## bare Ru(0001), band of the Mo-F stretch of F bonded to Mo and Ru (the higher in wavenumber of 2 such; one mode per cell) at the reacting site after the step MoF6 → MoF5* + F*, 1.0 nm² cell
DFT-PBEsol results
remark: the product may have lower forms
average length of the stretching bonds: 1.976 angstrom

## alpha-cristobalite SiO2 (101) surface carrying 4.9 × 10¹⁴ single silanols/cm², band of the Hf-O stretch of OH bonded to two Hf (mixed with the skeletal bend at Hf bonded to three Cl and two O; one mode per cell) at the reacting site after the step Hf-O-H* + HfCl4 → Hf-O-HfCl3* + HCl (earlier: HfCl4 binds at O-H and loses Cl as HCl, then H2O replaces the grafted group's Cl with OH, releasing HCl (three times)), cell area 1.6 nm²
DFT-PBEsol results
remark: the product may have lower forms
average length of the stretching bonds: 2.088 angstrom